NaCl-type AlN with beryllium substituting for 18.8% of the cations and charge-balancing vacancies at 6.25% of the nitrogen positions, zero external stress, random alloy modelled by one Al39Be9N45 SQS | r2SCAN+rVV10 (remark: not checked against measurements) | a lattice parameter 4.023 Å